{"formula": "SrPbZrTiO6", "sg": "Pm", "xc": "r²SCAN", "remark": "doubtful: it includes the strain energy of another functional's geometry", "energy of mixing from Pb2ZrTiO6 and Sr2ZrTiO6 in the Pmm2 structure [meV/atom]": -4.702}